Calculated properties

Calculations on hexagonal Y3PdIn5 intermetallic [P-62m] (uniaxial strain ∥ [1-100]: +0.75%) with HSE06 yield an atomic volume of 24.1 A^3/atom.
Calculations on trigonal Zn4Hg2SeTe5 [P3m1] with Stillinger-Weber (force field) yield an atomic volume of 29.0 A^3/atom.
With r²SCAN, we obtain for Pd2Cu3In2 [C2/m] an atomic volume of 15.1 A^3/atom.
With HSE06, we obtain for monoclinic palladium platinum boride PdPtB [P2/m] (+0.75% isotropic strain within the (001) plane) an atomic volume of 12.8 A^3/atom.
Calculations on orthorhombic platinum titanium germanide Pt5TiGe3 [Amm2] with PET-OMat-S (machine-learned potential) yield an atomic volume of 16.3 A^3/atom.
With rev-vdW-DF2, we obtain for rhombohedral PbSi6C3 [R3m] an atomic volume of 15.0 A^3/atom.
Calculations on trigonal Ti5SSe5Te4 [P3m1] with r2SCAN+D3(BJ) yield an atomic volume of 23.6 A^3/atom.
With BEEF-vdW, we obtain for rhombohedral cesium rubidium tin oxide CsRbSn2O3 [R-3m] an atomic volume of 27.0 A^3/atom.
With r²SCAN, we obtain for CoPd3 [P63/mmc] an atomic volume of 14.2 A^3/atom.
Calculations on monoclinic silver gold lead oxide AgAuPbO2 [C2/c] with MACE-MPA-0 (machine-learned potential) yield an atomic volume of 18.6 A^3/atom.
With r²SCAN, we obtain for tetragonal HfMn2Ni9 intermetallic [P4/mmm] (uniaxial strain ∥ [100]: -0.75%) an atomic volume of 11.7 A^3/atom.
Calculations on hexagonal barium palladium oxide BaPdO3 [P6_3/mmc] with vdW-DF3-opt2 yield an atomic volume of 14.8 A^3/atom.
Calculations on Cr2FeCo9N3 [P-3m1] with SevenNet-l3i5 (machine-learned potential) yield an atomic volume of 10.3 A^3/atom.
With LDA, we obtain for orthorhombic SnMgKRbTe4 [I222] an atomic volume of 32.5 A^3/atom.
With PBEsol, we obtain for tetragonal Sb2CrO2S3 [I4/mmm] (AFM stacking of FM (101) layers) an atomic volume of 15.6 A^3/atom.
With r²SCAN, we obtain for rhombohedral chromium gallium nitride Cr2GaN [R3m] (AFM stacking of FM (11-20) layers) an atomic volume of 11.6 A^3/atom.
With r²SCAN, we obtain for rhombohedral potassium thallium iodide KTlI2 [R-3m] (at p = 6 GPa) an atomic volume of 34.9 A^3/atom.
Calculations on SrB2PbSe6 [R-3] with PBEsol yield an atomic volume of 27.5 A^3/atom.
With PBEsol, we obtain for Ag7Ga2 [P-3m1] an atomic volume of 16.5 A^3/atom.
Calculations on monoclinic Cr5Te8 [C2/m] with AM05 yield an atomic volume of 24.0 A^3/atom.
Calculations on trigonal Zn5Hg3S5Se3 [P3m1] with Stillinger-Weber (force field) yield an atomic volume of 22.7 A^3/atom.
Calculations on monoclinic Fe2RhOsLa4Si8 [Cm] (+1% isotropic strain within the (001) plane) with r²SCAN yield an atomic volume of 18.8 A^3/atom.
Calculations on trigonal lead cadmium tin sulfide Pb2Cd3SnS6 [P3m1] with PET-OMAD-S (machine-learned potential) yield an atomic volume of 22.2 A^3/atom.
With PBEsol, we obtain for orthorhombic V6WFe intermetallic [Amm2] (+0.5% isotropic strain within the (001) plane) an atomic volume of 12.9 A^3/atom.
With r²SCAN, we obtain for orthorhombic Co4RhNiAl6 intermetallic [Imm2] (remark: doubtful) an atomic volume of 11.8 A^3/atom.
Calculations on trigonal SnZrS2Te2 [P-3m1] with r2SCAN+D3(BJ) yield an atomic volume of 26.4 A^3/atom.
With EAM (force field), we obtain for rhombohedral Ta2WCo9 intermetallic [R3m] (+1.5% isotropic strain within the (10-10) plane) an atomic volume of 12.4 A^3/atom.
Calculations on niobium gallium carbide MAX phase [P6_3/mmc] with PET-OMAD-S (machine-learned potential) yield an atomic volume of 14.2 A^3/atom.
Calculations on In7GaAs4Sb4 [Pm] with PBEsol yield an atomic volume of 30.6 A^3/atom.
With MACE-MPA-0 (machine-learned potential), we obtain for monoclinic PbHgAg2S2Te2 [C2] (uniaxial strain ∥ [010]: +1%) an atomic volume of 30.7 A^3/atom.
With PET-MAD-S 1.6 (machine-learned potential), we obtain for hexagonal hafnium molybdenum nitride HfMoN2 [P-6m2] an atomic volume of 10.9 A^3/atom.
Calculations on tetragonal Mg2Mo4NiRh5 intermetallic [I4/mmm] (+2% isotropic strain within the (001) plane) with PET-OMat-S (machine-learned potential) yield an atomic volume of 14.9 A^3/atom.